Computed values

## CaIr2Zn4 (I4/mmm), (101) face, 8.2 Å film
PET-OMAD-S (machine-learned potential) results
surface energy: 1.51 J/m2

## LiN3 (R-3m), (11-20) surface, 9.7 Å film
PBEsol+D3(BJ) results
remark: doubtful: it includes the strain energy of another functional's geometry
surface energy: 0.34 J/m2